DFT results

1. reaction TiCpCl3* → Ti(cyclo[CCHCHCHCH])Cl3* + H* on Si-terminated C54-TiSi2(111) precovered with 17.6 Ti per nm², slab cell with a surface area of 1.36 nm²: rev-vdW-DF2 (remark: this method missed its lab check on clean surfaces' barriers; the program warned about an electronic state; an adsorbed state may be short-lived; it may split as it lands; only an estimate, as no saddle converged; further bonds break past the saddle) activation energy from the adsorbed reactant 0.51 eV
2. the reaction Ni(acac)2* → Ni(CH3C(O)CHC(CH2)O)(acac)* + H* on Ni/Si-terminated NiSi(111) precovered with 3.9 I per nm², 1.54 nm² cell, acac: acetylacetonate: r²SCAN+rVV10//rev-vdW-DF2 (remark: the same calculation in rev-vdW-DF2 missed its lab check on clean surfaces' barriers) activation energy from the adsorbed reactant 1.56 eV, apparent activation energy relative to the gas-phase reactant -0.77 eV
3. elementary step MoO2Br2* → MoO2Br* + Br* on Br-covered Mo(321) with 6.3 preadsorbed Br atoms per nm², slab cell with a surface area of 1.11 nm²: r²SCAN+rVV10//rev-vdW-DF2 (remark: the same calculation in rev-vdW-DF2 missed its lab check on clean surfaces' barriers; the layer rearranges into a higher form than its reference, and a lower one may exist; the saddle has no imaginary mode on a rigid slab) activation energy from the adsorbed reactant 0.44 eV
4. dissociation of adsorbed CH3OH into adsorbed CH3O and H on CO-precovered Ir(111) (7.8 CO per nm²), slab cell with a surface area of 1.03 nm²: r²SCAN+rVV10//rev-vdW-DF2 (remark: the same calculation in rev-vdW-DF2 missed its lab check on clean surfaces' barriers; the layer rearranges into a higher form than its reference, and a lower one may exist) activation energy from the adsorbed reactant 0.85 eV, activation energy of the reverse reaction from the separately adsorbed products 0.67 eV, apparent activation energy relative to the gas-phase reactant 0.20 eV, change in transition-state energy from the clean surface, with both energies relative to the gas 0.33 eV
5. the reaction Al(hfac)Cl2* → Al(hfac)Cl* + Cl* on Al/Cu-terminated θ-CuAl2(101), hfac: hexafluoroacetylacetonate: RPBE//rev-vdW-DF2 (remark: the surface itself rearranges; an earlier saddle may be higher; the reactant is unbound in this method, so this means little) activation energy from the adsorbed reactant 0.18 eV
6. the reaction SiH3CH3* → CH3* + SiH3* on Co/Si-terminated CoSi(100) precovered with 0.6 iPr-dad per nm², 1.56 nm² cell, iPr-dad: 1,4-diisopropyl-1,4-diazabutadiene: rev-vdW-DF2 (remark: this method missed its lab check on clean surfaces' barriers; an adsorbed state may be short-lived; it may split as it lands; the barrier may be too high, as the path starts above the reactants' lowest state) activation energy from the adsorbed reactant 1.22 eV
7. CH3CH(CH)N(a) → CH3C(CH)N(a) + H(a) on CoSi2(110)-Co/Si: optB88-vdW//rev-vdW-DF2 (remark: the same calculation in rev-vdW-DF2 missed its lab check) activation energy from the adsorbed reactant 0.80 eV
8. the reaction RhH(PF3)4* → RhH(PF3)3* + PF3* on Rh(111) precovered with 5.7 NH per nm², 1.57 nm² cell: r²SCAN+rVV10//rev-vdW-DF2 (remark: the same calculation in rev-vdW-DF2 missed its lab check on clean surfaces' barriers; an adsorbed state may be short-lived; the slab's lower magnetic state isn't used) activation energy from the adsorbed reactant 0.16 eV